Crystal & Symmetry & System & Method & Remark & Result \\
\hline
Rb$_{2}$H$_{2}$S & C2/c & - & GGA-PBEsol & - & Θ$_{D}$ (elastic) 189.1 K \\
MoCu$_{5}$ & Cmmm & constrained to the MoNi$_{5}$ lattice & r2SCAN meta-GGA & - & lowest ω$_{opt}$(Γ) (< 0 if imaginary) 161.5 cm⁻¹ \\
Li$_{2}$Pb$_{2}$S$_{3}$ & C2/m & - & evGW@r2SCAN & - & computed band gap 1.7 eV \\
Rb$_{2}$Ca$_{2}$SbBi & P4mm & -3% uniaxial deformation along [100] & DFT-LDA & - & energy difference ΔE with respect to the unstrained lattice 3.794 meV/atom; σ$_{uniaxial}$ (tensile > 0) -1.008 GPa \\
Cu$_{2}$CdSnS$_{2}$Te$_{2}$ & C2 & - & r2SCAN meta-GGA & doubtful: the gap is so narrow that the bands may be inverted & electron band mass 0.06 mₑ \\
In$_{4}$SSe$_{3}$Te$_{2}$ & R3m & - & r2SCAN+D4 & - & near-Fermi-level density of states (DOS, window half-width ≈ 0.2 eV) 0.162 states/eV per atom \\
ditantalum silicide (Ta$_{2}$Si) & I4/mcm & biaxially strained by -1.5% in the (001) plane & GGA-PBEsol & - & atomic volume 16 A^3/atom \\
In$_{3}$Al$_{3}$Sb$_{2}$As$_{4}$ & P3m1 & - & GGA-PBEsol & - & atomic volume 28 A^3/atom \\
CaHfIrAl & F$\bar{4}$3m & - & PET-MAD-S 1.6 (machine-learned potential) & - & atomic volume 18 A^3/atom \\
K$_{3}$TaSe$_{3}$S & Cm & - & PET-OMAD-S (machine-learned potential) & - & VRH shear modulus G 8.78 GPa; E$_{VRH}$ 22.72 GPa; ν$_{VRH}$ 0.294; aggregate compressional wave velocity V$_{P}$ 2.847 km/s; transverse elastic wave velocity in the polycrystal 1.538 km/s; Θ$_{D}$ (elastic) 161.5 K \\
cobalt mononitride (CoN) & F$\bar{4}$3m & - & GGA-PBEsol & - & atomic volume 9 A^3/atom \\
MgHgS2 & P3m1 & - & DD-r2SCANH & - & computed band gap 2.0 eV \\
ZrWO4 & Cmmm & - & HSE06 hybrid DFT & doubtful: it includes the strain energy of another functional's geometry & ΔE$_{f}$ -2.4 eV per atom \\
Cd$_{2}$SSe & R3m & biaxially strained by -1.5% in the (0001) plane & PET-OMat-S (machine-learned potential) & - & energy difference ΔE with respect to the unstrained lattice 3.413 meV/atom; half-trace of the in-plane stress tensor (compression negative) -1.319 GPa \\
YWN$_{3}$ & R3c & under 5 GPa & GGA-PBEsol & - & lowest ω$_{opt}$(Γ) (< 0 if imaginary) 112.2 cm⁻¹; mean electronic dielectric constant ε$_{∞}$ 13.67; n$_{avg}$ (long-wavelength limit, mean over directions) 3.698 \\
scandium oxysulphide (Sc$_{2}$O$_{2}$S) & C2/c & - & GGA-PBEsol & - & hole effective mass (harmonic mean over directions) 0.840 mₑ; VRH shear modulus G 44.53 GPa; E$_{VRH}$ 121.0 GPa; ν$_{VRH}$ 0.358; aggregate compressional wave velocity V$_{P}$ 7.331 km/s \\